DFT results

HSE06 on r2SCAN geometries gives an O atom (bonded to 3 Ga; 3.18 Å from the defect) at an O vacancy (charge 0; the missing O was bonded to 2 Ga and 1 Zn; nearest metals Ga at 1.5 Å, Ga at 1.7 Å, Zn at 2.5 Å, Ga at 3.5 Å and Ga at 3.8 Å) in amorphous Ga-Zn-O with Ga:Zn = 1:1 (remark: such values missed their lab check; a learned potential made the glass; the sign means little, as η is near 1) a quadrupole coupling C_Q of ¹⁷O of 3.64 MHz.

harmonic transition-state theory on r2SCAN+rVV10//rev-vdW-DF2 predicts that the Al(CH3)2Cl* + RuCl2(CO)3* → Al(CH3)2Cl2* + RuCl(CO)3* step on the (110) surface of RuAl with mixed Al/Ru termination (remark: the same calculation in rev-vdW-DF2 missed its lab check on barriers; a bond is so stretched that an adsorbate may be little more than its pieces; only an estimate, as no saddle converged; the slab's lower magnetic state isn't used; further bonds break past the saddle) has a log10 of the backward rate constant in s⁻¹ (300 °C, per site at unit coverages) of 9.6.

ωB97X-D3(BJ) gives the ReF5 + CH3F abstraction channel of the gas-phase ReF6 + CH3 reaction a reaction entropy at 298 K and 1 bar of 16.8 J/(mol K) and a zero-point contribution to the reaction enthalpy of 20.5 kJ/mol.

r2SCAN+rVV10 gives the etch step *NiBr + *Br → NiBr2(g) (the Ni is an adatom, and takes Br from the terrace) on (110) surface of NiAl with 4.3 terrace Br per nm² (lateral cell area of 0.92 nm²) (remark: a structure isn't fully relaxed) a zero-point correction to the activation barrier of -0.01 eV.

DD-r2SCAN predicts that As on the O site (As(O)) in monoclinic zirconium(IV) oxide (P2_1/c) (O site with Zr coordination number 3 and average bond distance 2.09 Å, supercell moment 0 μB for charge +7, 1 μB for charge +6) (remark: it has rearranged away from the named sites; one charge is never the lowest (negative U); an unsure charge correction; the host also self-traps holes; such values missed their lab check) has a vertical emission energy if radiative (hole capture at charge +6) of 0.42 eV and a vertical photoionization energy (hole release from charge +7) of 4.90 eV.

RPBE//rev-vdW-DF2 gives the reaction Ir(C2H4)2(Cp)* → Ir(cyclo[CCHCHCHCH])(C2H4)2* + H* on Ir(100) (remark: this method puts whole depositions too far uphill; an adsorbate's ring lies on the surface, and has nearly left its metal) a reaction energy (each species adsorbed separately) of -2.55 eV.

r2SCAN+rVV10 gives the reaction HF(g) → HF(surface, split or whole) on fluorinated anatase TiO2(001) slab (F_term = 4.7 nm⁻²) + 4.7 HF nm⁻² (lateral cell area of 1.28 nm²) (remark: not checked against measurements; a rebuilt layer, which a real surface needn't reach) a mean reaction energy (from zero up to this coverage) of -1.30 eV and a mean reaction energy (from 3.1 per nm² up to this coverage) of -1.19 eV.

r2SCAN+rVV10 predicts that the etch step (*N)2SiF2 + HF(g) + H2O(g) → (*N)SiF3 + *NH + H2O(g) (HF breaking the Si-N back bond, with H2O as the proton's relay; once the site has reacted with 1 HF) on amorphous Si3N4 substrate covered with NH2 at 4.3 per nm² and NH at 4.3 per nm² (Si center, neighbors before reaction F (1.59 Å), F (1.61 Å), N (1.73 Å) and N (1.75 Å), scission of the 1.73 Å bond, 1.16 nm² cell) (remark: this method missed its lab check on barriers; a proton is already shared or passed in the adsorbed state; its edge-sharing tetrahedra may be unusually reactive; one patch of a glass that a learned potential made; one site of one small amorphous model; the surface is metastable, as it has a lower form) has an activation barrier (from the adsorbed state) of 1.46 eV.

r²SCAN predicts that an extra Pt atom in fluorosilicate glass (SiOF) with 7% F (defect charge +2, E_F at mid-gap, mean over cells (lowest-energy site in each)) (remark: not checked against measurements; the glass is a bond-switching model) has a solution energy (against bulk Pt) of 6.97 eV and a solution energy (against a free Pt atom) of 1.30 eV.

r²SCAN predicts that an In atom (bonded to 6 O at 2.12 to 2.34 Å) (the 3rd highest in coupling of 3 such) in amorphous In-Zn-O with In:Zn = 5:1 (defect-free, melt-quenched sample 4) (remark: such values missed their lab check, which had only other elements; a learned potential made the glass; the sign means little, as η is near 1) has a quadrupole coupling C_Q of ¹¹⁵In of -182 MHz and a field-gradient asymmetry η of 0.94.

HSE06 ΔSCF on r2SCAN geometries predicts that the Sn-B pair (Sn(C)–B(C)) in diamond (carbon) (charge +1, atom: C with 1 B at 1.53 Å, 3 C at 1.54 to 1.59 Å and 1 Sn at 2.48 Å, 1.5 Å from the defect) (remark: such values missed their lab check; one k-point can split like atoms by about 0.3 eV) has a core-level C 1s binding-energy shift (relative to the perfect crystal) of 0.64 eV.

harmonic transition-state theory on r2SCAN+rVV10//rev-vdW-DF2 predicts that the bond-breaking step CH3CH2I* → CH2CH2I* + hydrogen adatom on molybdenum (110) with a preadsorbed PF3 density of 3.6 nm⁻² (simulation cell of 1.12 nm² in the surface plane) (remark: the same calculation in rev-vdW-DF2 missed its lab check on clean surfaces' barriers; the saddle is mainly another motion than the bond's breaking; further bonds break past the saddle) has a log10 of the forward rate constant in s⁻¹ (200 °C) of 11.1, a log10 of the forward rate constant in s⁻¹ (300 °C) of 11.3, a log10 of the forward rate constant in s⁻¹ (400 °C) of 11.4 and a log10 of the backward rate constant in s⁻¹ (300 °C, per site at unit coverages) of 5.4.